harmonic transition-state theory on r2SCAN+rVV10//rev-vdW-DF2 run on dissociation of SiBr2I* into SiBr2* and I* on the Si-terminated TiSi(210) surface (lattice parameters b < c < a) (remark: the same calculation in rev-vdW-DF2 missed its lab check on barriers; no saddle, as the path falls straight to the products) finished: log10 k_fwd (s⁻¹) at 200 °C = 12.3, log10 k_fwd (s⁻¹) at 300 °C = 12.4, log10 k_fwd (s⁻¹) at 400 °C = 12.5, log10 of the reverse rate constant in s⁻¹ at 300 °C, per site at unit coverages = 11.2
harmonic transition-state theory on r2SCAN+rVV10//rev-vdW-DF2 run on the reaction Al(CH3)Cl* → Al(CH3)* + Cl* on Al/Ni-terminated NiAl(110) (remark: the same calculation in rev-vdW-DF2 missed its lab check on barriers; no saddle was found on the path) finished: log10 k_fwd (s⁻¹) at 200 °C = 9.9, log10 k_fwd (s⁻¹) at 300 °C = 10.6, log10 k_fwd (s⁻¹) at 400 °C = 11.1
harmonic transition-state theory on RPBE//rev-vdW-DF2 run on surface reaction CHOH_ads → CH_ads + OH_ads over Co(0001) finished: log10 k_fwd (s⁻¹) at 200 °C = 6.4, log10 k_fwd (s⁻¹) at 300 °C = 7.6, log10 k_fwd (s⁻¹) at 400 °C = 8.5, log10 of the reverse rate constant in s⁻¹ at 300 °C, per site at unit coverages = 0.9
harmonic transition-state theory on RPBE//rev-vdW-DF2 run on elementary step *Ti(N(CH3)2)4 → *Ti(N(CH3)2)3 + *N(CH3)2 over the Al-terminated Al3Ti (110) facet (remark: the barrier may be too low, as DFT didn't follow the whole path; the reactant is unbound in this method, so this means little) finished: log10 k_fwd (s⁻¹) at 200 °C = 10.3, log10 k_fwd (s⁻¹) at 300 °C = 10.9, log10 k_fwd (s⁻¹) at 400 °C = 11.3
harmonic transition-state theory on rev-vdW-DF2 run on surface dissociation step H2O2(ad) → 2 OH(ad) on copper(111) (remark: this method missed its lab check on barriers) finished: log10 k_fwd (s⁻¹) at 200 °C = 11.9, log10 k_fwd (s⁻¹) at 300 °C = 12.0, log10 k_fwd (s⁻¹) at 400 °C = 12.1, log10 of the reverse rate constant in s⁻¹ at 300 °C, per site at unit coverages = -15.0, log10 of the reactive sticking probability at 300 °C = -0.3
harmonic transition-state theory on optB88-vdW//rev-vdW-DF2 run on Pt–CH2CHCH2 bond cleavage in adsorbed Pt(CH2CHCH2) to give adsorbed fragments on Si-terminated PtSi(011) (lattice constants b < a < c) (remark: the same calculation in rev-vdW-DF2 missed its lab check on barriers) finished: log10 k_fwd (s⁻¹) at 200 °C = 7.2, log10 k_fwd (s⁻¹) at 300 °C = 8.1, log10 k_fwd (s⁻¹) at 400 °C = 8.7, log10 of the reverse rate constant in s⁻¹ at 300 °C, per site at unit coverages = 11.8
harmonic transition-state theory on rev-vdW-DF2 run on C2H5* + O* -> C2H4* + OH* on Ru (10-11) (remark: this method missed its lab check on barriers; a lower path, on which other bonds change too, may exist) finished: log10 of the forward rate constant in site⁻¹ s⁻¹ at 200 °C and unit coverages = 1.6, log10 of the forward rate constant in site⁻¹ s⁻¹ at 300 °C and unit coverages = 3.5, log10 of the forward rate constant in site⁻¹ s⁻¹ at 400 °C and unit coverages = 4.9, log10 of the reverse rate constant in s⁻¹ at 300 °C, per site at unit coverages = 4.5
harmonic transition-state theory on optB88-vdW//rev-vdW-DF2 run on the reaction CH3CH(CH3)NC(CH2)NCH(CH3)CH3* → CH3CH(CH3)NC(CH2)NC(CH3)CH3* + H* on Ni/Si-terminated NiSi(111) (remark: the same calculation in rev-vdW-DF2 missed its lab check on barriers; the barrier may be too low, as DFT didn't follow the whole path) finished: log10 k_fwd (s⁻¹) at 200 °C = 1.5, log10 k_fwd (s⁻¹) at 300 °C = 3.4, log10 k_fwd (s⁻¹) at 400 °C = 4.7, log10 of the reverse rate constant in s⁻¹ at 300 °C, per site at unit coverages = 3.1
harmonic transition-state theory on rev-vdW-DF2 run on dissociation of adsorbed CH3CCHC(CH3)O into adsorbed CH3CCH and CH3CO on the Si-terminated CoSi2(111) surface (remark: this method missed its lab check on barriers) finished: log10 k_fwd (s⁻¹) at 200 °C = 7.4, log10 k_fwd (s⁻¹) at 300 °C = 8.3, log10 k_fwd (s⁻¹) at 400 °C = 8.9, log10 of the reverse rate constant in s⁻¹ at 300 °C, per site at unit coverages = 5.7
harmonic transition-state theory on optB88-vdW//rev-vdW-DF2 run on CCHCHCHCC* → CCHCHCHC* + C* on Rh(211) (remark: the same calculation in rev-vdW-DF2 missed its lab check on barriers) finished: log10 k_fwd (s⁻¹) at 200 °C = 0.5, log10 k_fwd (s⁻¹) at 300 °C = 2.8, log10 k_fwd (s⁻¹) at 400 °C = 4.4, log10 of the reverse rate constant in s⁻¹ at 300 °C, per site at unit coverages = -2.8
harmonic transition-state theory on rev-vdW-DF2 run on CH3NCH* + O* -> CH3NC* + OH* on Mo (111) (remark: this method missed its lab check on barriers) finished: log10 of the forward rate constant in site⁻¹ s⁻¹ at 200 °C and unit coverages = 5.3, log10 of the forward rate constant in site⁻¹ s⁻¹ at 300 °C and unit coverages = 6.6, log10 of the forward rate constant in site⁻¹ s⁻¹ at 400 °C and unit coverages = 7.5, log10 of the reverse rate constant in s⁻¹ at 300 °C, per site at unit coverages = 8.5
harmonic transition-state theory on rev-vdW-DF2 run on conversion of adsorbed Ti(NH2)Cl4 and adsorbed hydrogen into adsorbed Ti(NH2)Cl3 and adsorbed HCl on N/Ti-terminated TiN(100) (remark: this method missed its lab check on barriers; only an estimate, as no saddle converged; a reactant or product has no intact minimum) finished: log10 of the forward rate constant in site⁻¹ s⁻¹ at 200 °C and unit coverages = -3.0, log10 of the forward rate constant in site⁻¹ s⁻¹ at 300 °C and unit coverages = -0.1, log10 of the forward rate constant in site⁻¹ s⁻¹ at 400 °C and unit coverages = 2.0
harmonic transition-state theory on rev-vdW-DF2 run on dissociation of adsorbed SiCH2CHCH2 into adsorbed CH2CHCH2 and an adsorbed Si atom on Si-terminated NiSi2(111) (remark: this method missed its lab check on barriers) finished: log10 k_fwd (s⁻¹) at 200 °C = 5.1, log10 k_fwd (s⁻¹) at 300 °C = 6.6, log10 k_fwd (s⁻¹) at 400 °C = 7.7, log10 of the reverse rate constant in s⁻¹ at 300 °C, per site at unit coverages = 6.1
harmonic transition-state theory on rev-vdW-DF2 run on surface reaction SiH2OH_ads → SiH2_ads + OH_ads on tetragonal WSi2(112), Si termination (remark: this method missed its lab check on barriers) finished: log10 k_fwd (s⁻¹) at 200 °C = 12.2, log10 k_fwd (s⁻¹) at 300 °C = 12.3, log10 k_fwd (s⁻¹) at 400 °C = 12.4, log10 of the reverse rate constant in s⁻¹ at 300 °C, per site at unit coverages = 8.4
harmonic transition-state theory on RPBE//rev-vdW-DF2 run on reaction Mo((CH3)3CN)2(N(CH3)2)2* → Mo(CH3C(CH2)(CH3)N)((CH3)3CN)(N(CH3)2)2* + H* on Si-terminated hexagonal MoSi2(10-11) (remark: a lower path, on which other bonds change too, may exist; the reactant is unbound in this method, so this means little) finished: log10 k_fwd (s⁻¹) at 200 °C = -8.0, log10 k_fwd (s⁻¹) at 300 °C = -4.4, log10 k_fwd (s⁻¹) at 400 °C = -1.8
harmonic transition-state theory on optB88-vdW//rev-vdW-DF2 run on the reaction Ta(NH)Cl* → Ta(NH)* + Cl* on N-terminated ε-TaN(10-11) (remark: the same calculation in rev-vdW-DF2 missed its lab check on barriers) finished: log10 k_fwd (s⁻¹) at 200 °C = 6.0, log10 k_fwd (s⁻¹) at 300 °C = 7.1, log10 k_fwd (s⁻¹) at 400 °C = 7.9, log10 of the reverse rate constant in s⁻¹ at 300 °C, per site at unit coverages = 9.3
harmonic transition-state theory on optB88-vdW//rev-vdW-DF2 run on decomposition of chemisorbed or physisorbed CH3CHCH2 to surface-bound CH3CHCH and H on Al/Rh-terminated RhAl(110) (remark: the same calculation in rev-vdW-DF2 missed its lab check on barriers) finished: log10 k_fwd (s⁻¹) at 200 °C = 6.5, log10 k_fwd (s⁻¹) at 300 °C = 7.6, log10 k_fwd (s⁻¹) at 400 °C = 8.4, log10 of the reverse rate constant in s⁻¹ at 300 °C, per site at unit coverages = 8.8, log10 of the reactive sticking probability at 300 °C = -1.5
harmonic transition-state theory on r2SCAN+rVV10//rev-vdW-DF2 run on surface decomposition of AlI2* to AlI* + I* on the Al termination of θ-CuAl2(001) (remark: the same calculation in rev-vdW-DF2 missed its lab check on barriers) finished: log10 k_fwd (s⁻¹) at 200 °C = 8.6, log10 k_fwd (s⁻¹) at 300 °C = 9.3, log10 k_fwd (s⁻¹) at 400 °C = 9.8, log10 of the reverse rate constant in s⁻¹ at 300 °C, per site at unit coverages = 10.0
harmonic transition-state theory on rev-vdW-DF2 run on CHCHC(CHC)CHCH* + O* -> CHCHC(CHC)CHC* + OH* on Ni (111) (remark: this method missed its lab check on barriers) finished: log10 of the forward rate constant in site⁻¹ s⁻¹ at 200 °C and unit coverages = -0.2, log10 of the forward rate constant in site⁻¹ s⁻¹ at 300 °C and unit coverages = 2.1, log10 of the forward rate constant in site⁻¹ s⁻¹ at 400 °C and unit coverages = 3.8, log10 of the reverse rate constant in s⁻¹ at 300 °C, per site at unit coverages = 3.5
harmonic transition-state theory on r2SCAN+rVV10//rev-vdW-DF2 run on reaction Ti(cyclo[CCHCHCHCH])(Cp)* → Ti(Cp)* + cyclo[CCHCHCHCH]* on Si-terminated C54-TiSi2(111) (remark: the same calculation in rev-vdW-DF2 missed its lab check on barriers) finished: log10 k_fwd (s⁻¹) at 200 °C = 2.3, log10 k_fwd (s⁻¹) at 300 °C = 4.3, log10 k_fwd (s⁻¹) at 400 °C = 5.8
harmonic transition-state theory on rev-vdW-DF2 run on the reaction CF* → C* + F* on Ir(111) (remark: this method missed its lab check on barriers) finished: log10 k_fwd (s⁻¹) at 200 °C = -3.4, log10 k_fwd (s⁻¹) at 300 °C = -0.5, log10 k_fwd (s⁻¹) at 400 °C = 1.5, log10 of the reverse rate constant in s⁻¹ at 300 °C, per site at unit coverages = 4.2
harmonic transition-state theory on RPBE//rev-vdW-DF2 run on the reaction MoBr4* → MoBr3* + Br* on Mo/N-terminated β-Mo2N(001) (remark: it probably has a faster way to split; a reactant or product has no intact minimum) finished: log10 k_fwd (s⁻¹) at 200 °C = 5.3, log10 k_fwd (s⁻¹) at 300 °C = 6.6, log10 k_fwd (s⁻¹) at 400 °C = 7.5, log10 of the reactive sticking probability at 300 °C = 0.0
harmonic transition-state theory on RPBE//rev-vdW-DF2 run on Al(N(CH3)2)3(ad) + TiCl4(ad) → Al(N(CH3)2)3Cl(ad) + TiCl3(ad) on γ-TiAl(110) (Al-terminated) finished: log10 of the forward rate constant in site⁻¹ s⁻¹ at 200 °C and unit coverages = 1.5, log10 of the forward rate constant in site⁻¹ s⁻¹ at 300 °C and unit coverages = 3.6, log10 of the forward rate constant in site⁻¹ s⁻¹ at 400 °C and unit coverages = 5.0
harmonic transition-state theory on r2SCAN+rVV10//rev-vdW-DF2 run on C5H7O2* (acac) → CH3C(O)CHC(CH2)O* + H* on mixed Al/Co-terminated CoAl(110), acac: acetylacetonate (remark: the same calculation in rev-vdW-DF2 missed its lab check on barriers; the slab's lower magnetic state isn't used) finished: log10 k_fwd (s⁻¹) at 200 °C = 7.3, log10 k_fwd (s⁻¹) at 300 °C = 8.3, log10 k_fwd (s⁻¹) at 400 °C = 9.0, log10 of the reverse rate constant in s⁻¹ at 300 °C, per site at unit coverages = 4.4